According to r²SCAN, S on the C site (SC) (site 3 of 3) in Nb5TaC6 (#155) (1/12 substitution) has an a-axis length of 6.483 Å, a unit cell dimension c of 13.45 Å, an average bond length at the dopant site (5 nearest neighbors) of 2.348 Å and a lattice volume change on a per-atom basis of 3.415 %. According to r²SCAN, Pd on the Pt site (PdPt) (site 2 of 2) in Pt2IrLa3 (#12) (1/12 substitution) has an a-axis length of 13.91 Å, a unit-cell edge length b of 4.595 Å, a unit cell dimension c of 9.815 Å, an average bond length at the dopant site (8 nearest neighbors) of 2.992 Å and a lattice volume change on a per-atom basis of 0.065 %. According to r²SCAN, ordered Mg0.4Zn0.6S0.8Se0.2 (#44) has an a-axis length of 3.915 Å, a unit-cell edge length b of 3.927 Å and a unit cell dimension c of 27.86 Å. At the r²SCAN level, Ga substituting for Ge in Ag2GeSiTe4 (Fmm2) (1 in 4) shows an a-axis length of 8.327 Å, a unit-cell edge length b of 9.768 Å, a unit cell dimension c of 12.08 Å, an average bond length at the dopant site (4 nearest neighbors) of 2.794 Å and a lattice volume change on a per-atom basis of -0.223 %.